DFT results

r²SCAN+rVV10 gives α-PbO2-structured TiO2 with 1 Ti replaced by Lu and 1 O replaced by F in a cell of 16 formula units (energetically preferred among sampled configurations, mechanically free, P1 structure) (remark: not checked against measurements; the α-PbO2-type cell's phonons weren't tested) a ⟨Ti–X⟩ bond length of 1.939 Å, an effective coordination number of Ti of 5.5, a ⟨Lu–X⟩ bond length of 2.128 Å and an effective coordination number of Lu of 5.9.